Simulation summary

Sc5TiAs6 in C2/m, no. 12 by r²SCAN → EFG tensor eigenvalue Vzz for Ti 0.19 ×10²¹ V/m², Ti quadrupolar asymmetry parameter ηQ 0.18, magnitude of e²qQ/h at the Ti site 1.15 MHz, maximum titanium nuclear quadrupole resonance (NQR) frequency 0.246 MHz
BaGaSb3 in Cc, no. 9 by HSE06 → calculated band-gap energy 1.15 eV
CaCuO2 in P21/c, no. 14 by HSE06 → calculated band-gap energy 3.40 eV; vs experimental value: CaCuO2 (P4/mmm): band gap 1.5 eV
MgRuB in Fddd, no. 70 by r²SCAN → cell volume per atom 13.0 Å^3/atom
Ag2In8Ga3 in Cmmm, no. 65 by r²SCAN → ε2 at 0.5 eV excluding the intraband (Drude) term 188, ε2 at 0.75 eV excluding the intraband (Drude) term 113, ε2 at 1 eV excluding the intraband (Drude) term 81, ε2 at 1.25 eV excluding the intraband (Drude) term 61, ε2 at 1.5 eV excluding the intraband (Drude) term 40, ε2 at 2 eV excluding the intraband (Drude) term 20
Mn5Ga6 in C2/m, no. 12 by r²SCAN → average Bader charge of Mn 0.34 e, average Bader charge of Ga -0.28 e
Na2TiCl4 in Pbam by r2SCAN+U shifted to the HSE06 gap → RI (long-wavelength limit) 1.70, high-frequency relative permittivity 2.87, refractive index at 589 nm 1.72, long-wavelength birefringence 0.021, birefringence value (Δn) at λ = 589 nm 0.026, V-number 38
Co(NH3)6(SeCN)Cl2 in C2/m, no. 12 by r2SCAN+rVV10 → electron DOS mass mde 12 m₀, conduction band effective density of states Nc at 300 K 1e+21 cm⁻³, energy distance from the lowest conduction band to the next 0.01 eV, mh* 4.1 m₀, hole density-of-states effective mass 4.3 m₀, valence-band effective DOS at 300 K 2.2e+20 cm⁻³
LaY2Ni2B2N3 in I4/mmm by r²SCAN → cell volume per atom 12.9 Å^3/atom
Pd2CuAu4 in C2/m by r²SCAN → electronic density of states N(EF) with SO coupling 0.28 per eV per atom
Cs2NiAuO4 in Fdd2, no. 43 by r2SCAN+U+rVV10 → total magnetic moment per atom 0.00 μ_B/atom
Ba2As6O11 in P1, no. 1 by r²SCAN → cell volume per atom 16.9 Å^3/atom